DFT results

According to harmonic transition-state theory on r2SCAN+rVV10//rev-vdW-DF2, the reaction Rh(C2H4)2(Cp)* → Rh(C2H4)(Cp)* + C2H4* on Rh(111) precovered with 7.6 CO per nm² (in-plane cell area 1.57 nm²) (remark: the same calculation in rev-vdW-DF2 missed its lab check on clean surfaces' barriers; the slab's lower magnetic state isn't used; may be too fast, as any rise to the separated fragments isn't counted) has a log10 k_fwd (s⁻¹) at 200 °C of -11.3, a log10 k_fwd (s⁻¹) at 300 °C of -7.1 and a log10 k_fwd (s⁻¹) at 400 °C of -4.1.
According to harmonic transition-state theory on RPBE//rev-vdW-DF2, the reaction Ru(C6H6)(chd)* → Ru(chd)* + C6H6* on Ru(10-15) precovered with 11.8 H per nm² (1.69 nm² cell, chd: 1,3-cyclohexadiene) (remark: an adsorbate's ring lies on the surface, and has nearly left its metal; may be too fast, as any rise to the separated fragments isn't counted; the reactant is unbound in this method, so this means little) has a log10 k_fwd (s⁻¹) at 200 °C of 9.6, a log10 k_fwd (s⁻¹) at 300 °C of 10.3 and a log10 k_fwd (s⁻¹) at 400 °C of 10.8.